First-principles data

At the HSE level, InVO4 (I41/a) (+1.5% uniaxial strain along [110]) (remark: doubtful: the step to a band edge, which was taken from another method's bands, may not hold here) shows a calculated band gap of 3.1 eV.